Compound & System & Method & Result \\
\hline
second intermediate in the aqueous cleavage of the Si-N bond of Si(NHSiH3)F2-NHSiH3 (a cluster model of silicon nitride) by F⁻ & 3 further explicit waters, etchant at 1 mol/L, associative path; at this point: adduct & B3LYP-D4/C-PCM & Si–N distance to the leaving group 1.965 Å; internuclear separation R(Si–O) of the new bond 1.677 Å; angle of the new bond relative to the bond to the leaving group 86 deg \\
transition state for NH3 + SiF(OSiH3)3 → HF + Si(NH2)(OSiH3)3 in the gas phase & singlet path; second reactant: a molecular model of a fluoride; surface modeled: silica & ωB97X-D3(BJ) & d(Si–N) of the forming bond 1.85 Å; MBO of the forming Si–N bond 0.89 \\
first intermediate in the aqueous cleavage of the Si-N bond of Si(NH2)(OH)2-NH2 (a cluster model of silicon nitride) by F⁻ & 3 further explicit waters, etchant at 1 mol/L, associative path; at this point: adduct & B3LYP-D4/C-PCM & Si–N distance to the leaving group 1.760 Å; internuclear separation R(Si–F) of the new bond 1.771 Å; angle of the new bond relative to the bond to the leaving group 88 deg \\
first intermediate in the aqueous cleavage of the Si-N bond of Si(NH2)3-NH2 (a cluster model of silicon nitride) by OH⁻ with N(CH3)4⁺ & 3 further explicit waters, etchant at 1 mol/L, its parts already together, associative path; at this point: adduct & B3LYP-D4/C-PCM & Si–N distance to the leaving group 1.782 Å; internuclear separation R(Si–O) of the new bond 1.813 Å; angle of the new bond relative to the bond to the leaving group 90 deg \\
the third transition state in the aqueous cleavage of the Si-N bond of Si(NH2)2F-NH2 (a cluster model of silicon nitride) by water & 3 further explicit waters, in pure water, associative path; at this point: Si-N breaks & B3LYP-D4/C-PCM & Si–N distance to the leaving group 2.543 Å; imaginary frequency (absolute value) 107 1/cm \\
second intermediate in the aqueous cleavage of the Si-N bond of Si(NH2)3-N(SiH3)2 (a cluster model of silicon nitride) by water (helped by NH4⁺) & 3 further explicit waters, etchant at 1 mol/L, associative path; at this point: adduct & B3LYP-D4/C-PCM & Si–N distance to the leaving group 1.757 Å; internuclear separation R(Si–O) of the new bond 1.648 Å; angle of the new bond relative to the bond to the leaving group 114 deg \\
the first transition state in the aqueous cleavage of the Si-N bond of Si(NH2)3-NHSiH3 (a cluster model of silicon nitride) by H3PO4 & 3 further explicit waters, etchant at 1 mol/L, associative path; at this point: Si-O forms & B3LYP-D4/C-PCM & Si–N distance to the leaving group 1.708 Å; imaginary frequency (absolute value) 81 1/cm; incipient Si–O bond length 2.310 Å; angle θ between the incipient bond and the bond to the leaving group (LG) 76 deg \\
second transition state in the aqueous cleavage of the Si-N bond of Si(NH2)2F-NHSiH3 (a cluster model of silicon nitride) by H3PO4 with H3O⁺ & 3 further explicit waters, etchant at 1 mol/L, its parts already together, associative path; at this point: 3 H transfers & B3LYP-D4/C-PCM & Si–N distance to the leaving group 1.735 Å; imaginary frequency (absolute value) 570 1/cm \\
first intermediate in the aqueous cleavage of the Si-N bond of SiH3-NHSiH3 (a cluster model of hydrogen-rich nitride or polysilazane) by F⁻ & 3 further explicit waters, etchant at 1 mol/L, associative path; at this point: adduct & B3LYP-D4/C-PCM & Si–N distance to the leaving group 1.765 Å; internuclear separation R(Si–F) of the new bond 2.026 Å; angle of the new bond relative to the bond to the leaving group 83 deg \\
second intermediate in the aqueous cleavage of the Si-N bond of SiF2-NH in the ring SiF2NH(SiH2NH)2 (a cluster model of silicon nitride) by water & 3 further explicit waters, in pure water, associative path; at this point: adduct & B3LYP-D4/C-PCM & Si–N distance to the leaving group 1.753 Å; internuclear separation R(Si–O) of the new bond 1.675 Å; angle of the new bond relative to the bond to the leaving group 123 deg \\
first intermediate in the aqueous cleavage of the Si-N bond of Si(NH2)2F-NHSiH3 (a cluster model of silicon nitride) by water & 2 further explicit waters, in pure water, associative path; at this point: adduct & B3LYP-D4/C-PCM & Si–N distance to the leaving group 1.735 Å; internuclear separation R(Si–O) of the new bond 2.061 Å; angle of the new bond relative to the bond to the leaving group 88 deg \\
first transition state in the aqueous cleavage of the Si-N bond of Si(NH2)2(OH)-N(SiH3)2 (a cluster model of silicon nitride) by acid hydrolysis with H3O⁺ & 3 further explicit waters, etchant at 1 mol/L, associative path; at this point: Si-O forms & B3LYP-D4/C-PCM & Si–N distance to the leaving group 1.713 Å; imaginary frequency (absolute value) 55 1/cm; incipient Si–O bond length 2.550 Å; angle θ between the incipient bond and the bond to the leaving group (LG) 86 deg \\
transition state of the first step of aqueous silicon–nitrogen bond cleavage by H3PO4 in the silicon nitride model compound Si(NH2)2F–N(SiH3)2 & 3 further explicit waters, etchant at 1 mol/L, associative path; at this point: Si-O forms & B3LYP-D4/C-PCM & Si–N distance to the leaving group 1.709 Å; imaginary frequency (absolute value) 96 1/cm; incipient Si–O bond length 2.416 Å; angle θ between the incipient bond and the bond to the leaving group (LG) 87 deg \\
the third intermediate in the aqueous cleavage of the Si-N bond of Si(NH2)2(OH)-NHSiH3 (a cluster model of silicon nitride) by HF with H3PO4 & 3 further explicit waters, etchant at 1 mol/L, its parts already together, associative path; at this point: adduct & B3LYP-D4/C-PCM & Si–N distance to the leaving group 1.962 Å; internuclear separation R(Si–F) of the new bond 1.707 Å; angle of the new bond relative to the bond to the leaving group 88 deg \\
TS2 of aqueous Si-N scission by OH⁻ (silicon nitride modeled as the cluster Si(NHSiH3)(OH)2-NHSiH3) & 3 further explicit waters, etchant at 1 mol/L, associative path; at this point: H transfer & B3LYP-D4/C-PCM & Si–N distance to the leaving group 1.951 Å; imaginary frequency (absolute value) 1079 1/cm \\
second TS of Si-N bond scission by H3PO4 in aqueous solution (Si(NHSiH3)(NH2)2-NH2 cluster model of silicon nitride) & 3 further explicit waters, etchant at 1 mol/L, associative path; at this point: 2 H transfers & B3LYP-D4/C-PCM & Si–N distance to the leaving group 1.972 Å; imaginary frequency (absolute value) 715 1/cm \\
product complex of the gas-phase reaction Si(CH3)2(N(CH3)2)2 + Si(CH3)(OSiH3)3 → Si(CH3)3(N(CH3)2) + Si(OSiH3)3(N(CH3)2) & singlet; second reactant: a molecular model of a methyl; surface modeled: a low-k organosilicate & ωB97X-D3(BJ) & silicon–nitrogen distance for the bond that the reaction cleaves 5.93 Å; Mayer bond order for the silicon–nitrogen bond that undergoes cleavage in the reaction 0.00; silicon–carbon distance for the bond that the reaction cleaves 4.29 Å; Mayer bond order for the silicon–carbon bond that undergoes cleavage in the reaction 0.00; r(Si–C) for the bond made in the reaction 1.87 Å; Mayer bond order of the Si–C bond formed in the reaction 1.17 \\
first intermediate in the aqueous cleavage of the Si-N bond of Si(NHSiH3)2F-NHSiH3 (a cluster model of silicon nitride) by F⁻ with NH4⁺ & 3 further explicit waters, etchant at 1 mol/L, its parts already together, associative path; at this point: adduct & B3LYP-D4/C-PCM & Si–N distance to the leaving group 1.767 Å \\
second transition state in the aqueous cleavage of the Si-N bond of Si(OH)2F-NHSiH3 (a cluster model of silicon nitride) by F⁻ & 3 further explicit waters, etchant at 1 mol/L, associative path; at this point: H transfer & B3LYP-D4/C-PCM & Si–N distance to the leaving group 1.905 Å; imaginary frequency (absolute value) 977 1/cm \\
first reaction intermediate formed when HF breaks the Si-N bond of Si(CH3)2(NH2)-NHSiH3 (a model cluster for SiCN) in water & 3 further explicit waters, etchant at 1 mol/L, associative path; at this point: adduct & B3LYP-D4/C-PCM & Si–N distance to the leaving group 1.767 Å; internuclear separation R(Si–F) of the new bond 1.774 Å; angle of the new bond relative to the bond to the leaving group 88 deg \\
the fourth transition state in the aqueous cleavage of the Si-N bond of Si(NH2)3-NHSiH3 (a cluster model of silicon nitride) by water (helped by NH4⁺) & 3 further explicit waters, etchant at 1 mol/L, associative path; at this point: H transfer & B3LYP-D4/C-PCM & Si–N distance to the leaving group 1.835 Å; imaginary frequency (absolute value) 1007 1/cm \\
third intermediate in the aqueous cleavage of the Si-N bond of Si(NHSiH3)2(NH2)-NH2 (a cluster model of silicon nitride) by water (helped by H3PO4) & 3 further explicit waters, etchant at 1 mol/L, associative path; at this point: adduct & B3LYP-D4/C-PCM & Si–N distance to the leaving group 1.990 Å \\
third transition state in the aqueous cleavage of the Si-N bond of Si(NH2)3-NHSiH3 (a cluster model of silicon nitride) by NH2OH (by its O) & 3 further explicit waters, etchant at 1 mol/L, associative path; at this point: Si-N breaks and H transfer & B3LYP-D4/C-PCM & Si–N distance to the leaving group 2.071 Å; imaginary frequency (absolute value) 929 1/cm \\
gas-phase reaction Si(CH3)3(N(CH3)2) + Si(OH)(NH2)3 → Si(CH3)3(OSi(NH2)3) + HN(CH3)2 & second reactant: a molecular model of a silanol on nitride; surface modeled: silicon nitride & ωB97X-D3(BJ) & length of the reacting Si–N bond in the first reactant 1.74 Å; Si-N Mayer BO (reacting bond, reactant 1) 1.07; q(Si) (Hirshfeld, reactant 1) 0.41 e; r(H-O) for the reacting bond of reactant 2 0.96 Å; Mayer bond order in reactant 2 of the H–O bond involved in the reaction 0.94 \\